{"formula": "Al4GeAs2Se", "sg": "No. 121", "xc": "HSE06", "remark": "doubtful: two programs disagree under PBEsol", "unit-cell parameter c [Å]": 11.48}
{"formula": "ordered Sc0.2Al0.8N", "sg": "No. 119", "case": "-2.25% uniaxial strain parallel to [100]", "xc": "r2SCAN", "unit-cell parameter c [Å]": 22.75, "ρ_calc [g/cm3]": 3.355, "mean NN distance [Å]": 1.909, "minimum first-shell distance around Sc [Å]": 2.060, "distance from Sc to its farthest first-shell neighbor [Å]": 2.065, "average transverse strain [%]": 0.534}
{"formula": "CsAgMgTe2", "sg": "No. 119", "case": "-1.5% uniaxial strain parallel to [100]", "xc": "r2SCAN", "unit-cell parameter c [Å]": 16.09, "ρ_calc [g/cm3]": 5.129, "mean NN distance [Å]": 3.077, "minimum first-shell distance around Te [Å]": 2.852, "distance from Te to its farthest first-shell neighbor [Å]": 2.865, "average transverse strain [%]": 0.344}
{"formula": "Ca4AsSeSCl", "sg": "I-4m2", "case": "-1% uniaxial strain along [100]", "xc": "r2SCAN", "unit-cell parameter c [Å]": 11.87, "ρ_calc [g/cm3]": 3.165, "mean NN distance [Å]": 2.866, "minimum first-shell distance around Se [Å]": 2.892, "distance from Se to its farthest first-shell neighbor [Å]": 3.048, "average transverse strain [%]": 0.169}
{"formula": "YGaCO", "sg": "R-3m", "case": "-1.5% uniaxial strain along [1-100]", "xc": "r2SCAN", "unit-cell parameter c [Å]": 31.46, "ρ_calc [g/cm3]": 5.723, "mean NN distance [Å]": 2.082, "minimum first-shell distance around O [Å]": 1.926, "distance from O to its farthest first-shell neighbor [Å]": 1.926, "average transverse strain [%]": 0.356}
{"formula": "Al5NP3As", "sg": "No. 160", "xc": "r2SCAN", "remark": "doubtful", "unit-cell parameter c [Å]": 46.19}
{"formula": "ordered In0.75Al0.25As", "sg": "No. 160", "case": "+2.4% uniaxial strain parallel to [11-20]", "xc": "r2SCAN", "unit-cell parameter c [Å]": 41.44, "ρ_calc [g/cm3]": 5.101, "mean NN distance [Å]": 2.569, "minimum first-shell distance around In [Å]": 2.621, "distance from In to its farthest first-shell neighbor [Å]": 2.657, "average transverse strain [%]": -0.643}
{"formula": "plattnerite (PbO2)", "case": "(100) in-plane biaxial strain of -1.2%", "xc": "PBEsol", "unit-cell parameter c [Å]": 3.373, "ρ_calc [g/cm3]": 9.378, "mean NN distance [Å]": 2.174, "minimum first-shell distance around O [Å]": 2.174, "distance from O to its farthest first-shell neighbor [Å]": 2.185, "out-of-plane strain ε⊥ for the (100) orientation [%]": 1.743, "expt.": "unstrained PbO2 (plattnerite, P42/mnm): density = 9.63 g/cm³ (calculated from X-ray cell); unstrained PbO2 (rutile type, P42/mnm): a = 4.98, c = 3.4 Å (X-ray diffraction)"}
{"formula": "tetragonal KN3", "sg": "No. 140", "case": "-1% uniaxial strain parallel to [100]", "xc": "r2SCAN", "unit-cell parameter c [Å]": 7.035, "ρ_calc [g/cm3]": 2.072, "mean NN distance [Å]": 1.615, "minimum first-shell distance around N [Å]": 1.176, "distance from N to its farthest first-shell neighbor [Å]": 1.176, "average transverse strain [%]": 0.295, "expt.": "unstrained KN3 (body-centred tetragonal, I4/mcm): density = 2.04 g/cm³; unstrained KN3 (tetragonal, I4/mcm): a = 6.073, c = 7.144 Å (single crystal, 298 K, single-crystal X-ray diffraction)"}
{"formula": "GeTl2Se2O8", "sg": "No. 166", "xc": "r2SCAN", "remark": "doubtful: two programs disagree under PBEsol", "unit-cell parameter c [Å]": 22.36}
{"formula": "reidite-type HfSiO4", "case": "(110) in-plane biaxial strain of -1.2%", "xc": "r2SCAN", "unit-cell parameter c [Å]": 10.34, "ρ_calc [g/cm3]": 7.831, "mean NN distance [Å]": 1.723, "minimum first-shell distance around Si [Å]": 1.642, "distance from Si to its farthest first-shell neighbor [Å]": 1.649, "out-of-plane strain ε⊥ for the (110) orientation [%]": 0.889, "expt.": "unstrained HfSiO4 (scheelite type, I41/a): a = 4.719, c = 10.433 Å, density = 7.76 g/cm³"}
{"formula": "RbScGeCl6", "sg": "No. 149", "case": "(10-10) in-plane biaxial strain of -2.25%", "xc": "HSE06", "remark": "doubtful: two programs disagree under PBEsol", "unit-cell parameter c [Å]": 7.102}
{"formula": "MgSnO2", "sg": "No. 107", "case": "(100) in-plane biaxial strain of +0.5%", "xc": "HSE06+D3", "unit-cell parameter c [Å]": 9.281, "ρ_calc [g/cm3]": 4.344, "mean NN distance [Å]": 2.046, "minimum first-shell distance around O [Å]": 2.009, "distance from O to its farthest first-shell neighbor [Å]": 2.152}
{"formula": "Ti4ZnInO2", "sg": "No. 187", "case": "(10-10) in-plane biaxial strain of +1.2%", "xc": "r2SCAN", "unit-cell parameter c [Å]": 13.94, "ρ_calc [g/cm3]": 6.086, "mean NN distance [Å]": 2.295, "minimum first-shell distance around Zn [Å]": 2.787, "distance from Zn to its farthest first-shell neighbor [Å]": 3.052, "out-of-plane strain ε⊥ for the (10-10) orientation [%]": -0.925}
{"formula": "AlBNAs", "sg": "No. 160", "case": "(11-20) in-plane biaxial strain of -1%", "xc": "r2SCAN", "unit-cell parameter c [Å]": 16.09, "ρ_calc [g/cm3]": 4.318, "mean NN distance [Å]": 1.785, "minimum first-shell distance around Al [Å]": 1.935, "distance from Al to its farthest first-shell neighbor [Å]": 1.945, "out-of-plane strain ε⊥ for the (11-20) orientation [%]": 0.355}
{"formula": "Ba2HgAuAs2", "sg": "No. 187", "xc": "r2SCAN", "remark": "doubtful", "unit-cell parameter c [Å]": 9.113}
{"formula": "SrMg2Sb2", "sg": "No. 139", "xc": "HSE06", "remark": "doubtful: two programs disagree under PBEsol", "unit-cell parameter c [Å]": 14.57}
{"formula": "ZnN6", "sg": "C2", "case": "+2% uniaxial strain along [100]", "xc": "r2SCAN", "remark": "doubtful: two programs disagree under PBEsol", "unit-cell parameter c [Å]": 7.096, "minimum first-shell distance around N [Å]": 1.133}
{"formula": "Na2MoBr6", "sg": "R-3", "case": "-1.5% uniaxial strain along [11-20]", "xc": "r2SCAN+rVV10", "unit-cell parameter c [Å]": 17.93, "ρ_calc [g/cm3]": 4.067, "mean NN distance [Å]": 2.627, "minimum first-shell distance around Br [Å]": 2.551, "distance from Br to its farthest first-shell neighbor [Å]": 2.953, "average transverse strain [%]": 0.468}
{"formula": "ZnPbF6", "sg": "No. 148", "case": "+3% uniaxial strain parallel to [1-100]", "xc": "HSE06", "unit-cell parameter c [Å]": 14.05, "ρ_calc [g/cm3]": 5.163, "mean NN distance [Å]": 2.035, "minimum first-shell distance around Pb [Å]": 2.063, "distance from Pb to its farthest first-shell neighbor [Å]": 2.065, "average transverse strain [%]": -0.091, "expt.": "unstrained ZnPbF6 (LiSbF6 type, R-3): a = 5.21, c = 14.15 Å (298 K)"}
{"formula": "TlAsF4", "sg": "No. 5", "xc": "r2SCAN", "unit-cell parameter c [Å]": 6.306, "ρ_calc [g/cm3]": 5.257, "mean NN distance [Å]": 1.988, "angle β between the conventional lattice vectors a and c [deg]": 108.8}
{"formula": "BaMnGa2Ge", "sg": "No. 123", "case": "(100) in-plane biaxial strain of -1.2%", "xc": "r2SCAN", "unit-cell parameter c [Å]": 4.582, "ρ_calc [g/cm3]": 6.593, "mean NN distance [Å]": 2.514, "minimum first-shell distance around Ba [Å]": 3.275, "distance from Ba to its farthest first-shell neighbor [Å]": 3.334, "out-of-plane strain ε⊥ for the (100) orientation [%]": 0.250}
{"formula": "MgAl2GeN4", "sg": "No. 121", "case": "(100) in-plane biaxial strain of -1.5%", "xc": "r2SCAN", "unit-cell parameter c [Å]": 8.589, "ρ_calc [g/cm3]": 3.955, "mean NN distance [Å]": 1.891, "minimum first-shell distance around N [Å]": 1.861, "distance from N to its farthest first-shell neighbor [Å]": 2.044, "out-of-plane strain ε⊥ for the (100) orientation [%]": 1.506}
{"formula": "Ru3Zn", "sg": "P-6m2", "case": "-1% biaxial strain in the (10-10) plane", "xc": "r2SCAN", "unit-cell parameter c [Å]": 8.432, "ρ_calc [g/cm3]": 11.43, "mean NN distance [Å]": 2.602, "minimum first-shell distance around Zn [Å]": 2.666, "distance from Zn to its farthest first-shell neighbor [Å]": 2.720, "out-of-plane strain ε⊥ for the (10-10) orientation [%]": 0.616}
{"formula": "IrO2", "sg": "No. 136", "case": "-1% uniaxial strain parallel to [100]", "xc": "r2SCAN", "unit-cell parameter c [Å]": 3.164, "ρ_calc [g/cm3]": 11.71, "mean NN distance [Å]": 1.957, "minimum first-shell distance around O [Å]": 1.957, "distance from O to its farthest first-shell neighbor [Å]": 1.993, "average transverse strain [%]": 0.425, "expt.": "unstrained IrO2 (P42/mnm): density = 11.7 g/cm³; unstrained IrO2 (rutile, P42/mnm): a = 4.49, c = 3.14 Å"}
{"formula": "AgH3N3C3O3Cl", "sg": "No. 160", "xc": "r2SCAN", "remark": "doubtful: two programs disagree under PBEsol", "unit-cell parameter c [Å]": 10.30}
{"formula": "SiNH6F", "sg": "R3m", "xc": "r2SCAN+D3(BJ)", "remark": "doubtful", "unit-cell parameter c [Å]": 14.85}
{"formula": "hexagonal WSi2", "case": "+1.6% uniaxial strain parallel to [11-20]", "xc": "r2SCAN", "unit-cell parameter c [Å]": 6.576, "ρ_calc [g/cm3]": 9.862, "mean NN distance [Å]": 2.556, "minimum first-shell distance around Si [Å]": 2.546, "distance from Si to its farthest first-shell neighbor [Å]": 2.703, "average transverse strain [%]": -0.299, "expt.": "unstrained WSi2 (CrSi2 type (C40), P6222): density = 10.12 g/cm³ (X-ray density); unstrained WSi2 (hexagonal, P6222): a = 4.614, c = 6.414 Å"}
{"formula": "SrAg6F8", "sg": "No. 148", "case": "-3% uniaxial strain parallel to [1-100]", "xc": "PBEsol", "unit-cell parameter c [Å]": 9.503, "ρ_calc [g/cm3]": 6.465, "mean NN distance [Å]": 2.253, "minimum first-shell distance around F [Å]": 2.226, "distance from F to its farthest first-shell neighbor [Å]": 2.823, "average transverse strain [%]": 1.278}
{"formula": "ordered In0.25Ga0.75N", "sg": "No. 115", "case": "+2.25% uniaxial strain parallel to [100]", "xc": "r2SCAN", "unit-cell parameter c [Å]": 9.183, "ρ_calc [g/cm3]": 6.300, "mean NN distance [Å]": 1.988, "minimum first-shell distance around N [Å]": 1.962, "distance from N to its farthest first-shell neighbor [Å]": 2.142, "average transverse strain [%]": -0.620}
{"formula": "C11b MoGe2", "case": "-1.2% uniaxial strain parallel to [100]", "xc": "r2SCAN", "unit-cell parameter c [Å]": 8.208, "ρ_calc [g/cm3]": 8.938, "mean NN distance [Å]": 2.665, "minimum first-shell distance around Ge [Å]": 2.653, "distance from Ge to its farthest first-shell neighbor [Å]": 2.777, "average transverse strain [%]": 0.261, "expt.": "unstrained MoGe2 (β, I4/mmm): a = 3.313, c = 8.195 Å (X-ray diffraction); unstrained MoGe2 (β, MoSi2 type, I4/mmm): density = 8.91 g/cm³ (X-ray)"}
{"formula": "Rh4Bi4Se3S", "sg": "R3", "case": "+0.8% uniaxial strain along [11-20]", "xc": "r2SCAN", "unit-cell parameter c [Å]": 10.95, "ρ_calc [g/cm3]": 10.02, "mean NN distance [Å]": 2.580, "minimum first-shell distance around Se [Å]": 2.546, "distance from Se to its farthest first-shell neighbor [Å]": 2.748, "average transverse strain [%]": -0.215}